Computed values

At the DFT-r2SCAN level, ordered InAs0.8Sb0.2 (space group I-4m2, #119) shows a cell volume per atom of 30 Å³/atom.
At the PET-MAD-S 1.6 (machine-learned potential) level, Cu2CdTiS4 (space group I-42m, #121) shows a cell volume per atom of 20 Å³/atom.